GeSb2Te4 (space group R3m) (+2% biaxial strain in the (0001) plane) was studied in r2SCAN+rVV10, where its softest optical mode frequency at q = 0 (negative if unstable) equals 34.27 1/cm.

Within WC, Hf2NbRh6Zn3 (space group Immm) (remark: doubtful: it includes the strain energy of another functional's geometry) is found to have an E_f of -0.7 eV per atom.

NaMgCuF6 (space group P312) was studied in TASK (remark: doubtful), where its reciprocal of the direction-averaged inverse hole effective mass equals 8.079 m₀.

Within DFT (r2SCAN), Ra2LaBiO6 (space group R-3) is found to have a softest optical mode frequency at q = 0 (negative if unstable) of 16.54 1/cm, an average high-frequency dielectric constant of 4.498, a polarization-averaged long-wavelength refractive index of 2.121 and a birefringence (n_e − n_o) of -0.015.

CaMn2Sb2 (space group P21/m) (on the lattice of CaMn2Bi2) was studied in DFT (r2SCAN), where its net magnetization equals 1.7 μB/atom.

Within r2SCAN+SOC, In4PSb3 (space group R3m) (-4.5% biaxial strain in the (0001) plane) is found to have a DOS near E_F (about ±0.2 eV) of 0.025 states/eV per atom, a strain energy E_s of 44.09 meV per atom and a mean in-plane normal stress in the tension-positive convention of -5.074 GPa.

Within DFT (r2SCAN), Rb5AgO2Te (space group P4/mmm) is found to have a low-frequency dielectric constant of 7.

Au6In (space group P4/mmm) was studied in hybrid DFT (HSE06), where its computed VBM–CBM gap equals 0.0 eV.

LaZn2GaGe (space group Imm2) was studied in DFT (r2SCAN), where its DOS near E_F (about ±0.2 eV) equals 0.262 states/eV per atom, its orientationally averaged unscreened plasma frequency equals 3.499 eV and its ⟨ρλ⟩ (orientational average) equals 27.87 10⁻¹⁶ Ω m².

Within DFT-PBEsol, In4SiGeS2Te4 (space group Amm2) is found to have a volume per atom of 26 A^3/atom.

BaCo2F6 (space group P-31m) was studied in AM05+U, where its net magnetization equals 0.7 μB/atom.

Mg4ZrSnO8 (space group P2/m) was studied in DFT (LDA), where its CBM effective mass equals 0.42 m₀.

Within vdW-DF-cx, CuO (space group P42/mmc) (+3% biaxial strain in the (100) plane) is found to have a DOS near E_F (about ±0.2 eV) of 0.558 states/eV per atom, a Fermi-surface average of v_F of 2.919 10⁵ m/s, a strain energy E_s of 18.09 meV per atom and a mean in-plane normal stress in the tension-positive convention of 8.771 GPa.

Within DFT (r2SCAN), GaAl4As5 (space group I-4m2) is found to have a volume per atom of 23 A^3/atom.

FeGeN2 (space group P63/mmc) was studied in hybrid DFT (HSE06), where its DOS near E_F (about ±0.2 eV) equals 0.174 states/eV per atom, its near-E_F spin polarization equals -6.45 % and its maximum local spin moment equals 2.032 μ_B.

In3GaS2Te4 (space group P1) was studied in DFT-PBEsol, where its longitudinal sound speed in the polycrystalline material equals 2.715 km s⁻¹, its transverse sound velocity v_t of the polycrystalline aggregate equals 1.574 km s⁻¹ and its Debye temperature derived from elastic moduli equals 164.6 K.